DFT results

When a (11-20) slab of rhombohedral ZnSiN2 (zinc silicon nitride) (R3m) (thickness t = 7.6 Å) is calculated with PBEsol+D3(BJ), the electron affinity is 4.41 eV.
We ran r²SCAN on a (111)-oriented germanium-I surface (16.4 Å thick hydrogen-passivated film) and found that its electron affinity is 3.94 eV.